Calculated properties

[HSE06 hybrid DFT] BaZn2As2, (101)-oriented slab, about 8 Å thick (on the ordered crystal's own axes), with Bi for the outermost As (remark: doubtful: the step to a band edge, which was taken from another method's bands, may not hold here): work function = 3.6 eV
[DFT (PBEsol)] YSc2In3N6 (C2/m), (100)-oriented surface, 9.8 Å film: E_vac − E_CBM = 4.4 eV